With r2SCAN+rVV10, for one domain at 0 K, we obtain for SiTe (space group Cmc21) an abs(d_33) of 3.5 pC/N.
Calculations on HfTi3N4 (space group Pm-3m) with r2SCAN, at 300 K with vibrations yield a phonon-corrected volume V at room temperature from the r2SCAN meta-GGA of 10.23 Å³ per atom.
Calculations on SbTeCl (space group P3m1) with HSE06 hybrid DFT yield a theoretical minimum direct band gap of 1.66 eV and a theoretical fundamental gap including spin–orbit effects of 1.34 eV.
With AMSET (on HSE06's bands), we obtain for cristobalite-like GeSe2 (space group I-42d) (wavelength: 980, thickness: 1500, diameter: 30, bias: 3, gap: HSE06, bands: hse06) an electron mobility in the photodiode of 36.2 cm²/(V s) and a hole drift mobility in the photodiode of 35.8 cm²/(V s).
Calculations on rock-salt HgTe with r2SCAN+rVV10 yield an optical transmission window width above the lowest-energy plasmon of 0.00 eV, a bandwidth of hyperbolic dispersion of 0.00 eV, a metric chroma (C*) of 8, a CIELAB L* of 82.3, an a* of -1 and a b* component in CIE L*a*b* color space of -8.
With r2SCAN meta-GGA, we obtain for Zn2CoTa2O8 (space group C2/c) (remark: without scattering by spins) a κ_lat along the a axis at room temperature from the phonon Boltzmann equation in r2SCAN of 3.26 W/m·K, a κ_ph(300 K) parallel to b from the Peierls–Boltzmann equation at the r²SCAN level of 3.45 W/m·K, a κ_L along c at room temperature (r2SCAN-BTE) of 5.12 W/m·K, an isotope-pure κ_ph at room temperature, averaged over directions (BTE, r2SCAN) of 3.96 W/m·K and a largest principal value of the lattice thermal conductivity tensor at room temperature calculated with the r²SCAN functional of 5.13 W/m·K.
With r2SCAN meta-GGA, we obtain for Cu3AsSe2S2 (space group C2) a visible light transmission (VLT) at 10 nm film thickness of 48 %, a plasmonic quality factor −ε_1/ε_2 at 633 nm of 0.00, a reflectance at 633 nm of 31 %, a reflectance contrast between polarisations at 633 nm of 6 points and a red-green coordinate a* minus yellow-blue coordinate b* of 6.3.
Calculations on Ag2MgSiS4 (space group I-42m) with r2SCAN+rVV10 yield an E_f of -0.75 eV/atom.